First-principles data

a-InGaZnO (In:Ga:Zn = 4:2:3), O atom (bonded to 2 In and 1 Ga; to 3 In and 1 Ga without the defect; 3.36 Å from the defect) at interstitial H (charge -1; as a hydroxyl; nearest metals Zn at 2.5 Å, In at 2.7 Å, In at 2.7 Å, In at 2.9 Å and Ga at 3.1 Å) by DFT-r2SCAN (remark: not checked against measurements; a learned potential made the glass; it may ionize in a larger cell; metals trap two of the electrons, and in HSE06 such forms are almost never as stable as charge +1; without the cell's charged background, about 0.2 eV higher per unit of positive charge; with the core hole its sign may differ) -> initial-state O 1s core-level binding energy shift relative to the O average in the defect-free film 0.06 eV, initial-state oxygen 1s core-electron binding energy minus that of the same atom without the defect 0.09 eV
N_O in amorphous In-Zn oxide (In:Zn = 5:1), at an O site originally bonded to In at 2.08 Å, In at 2.13 Å, In at 2.17 Å, In at 2.27 Å by DD-PBE0 (remark: a learned potential made the glass; not checked against measurements, and a related check on crystals missed; a single hole may be bound too weakly; one site in one model) -> trap depth E_c − E_t (+/0) 0.64 eV, trap depth E_c − E_t (0/-) 1.02 eV, trap level E_t − E_v (+/0) 1.74 eV, trap level E_t − E_v (0/-) 1.36 eV